First-principles data

tetragonal IrHf2Si2 (P4/mbm) by MACE-MPA-0 (machine-learned potential) -> formation energy -0.9 eV/atom
YMn3Al3GaO12 (R-3) by r2SCAN+rVV10 (remark: not the ground state) -> net magnetic moment 0.6 μB/atom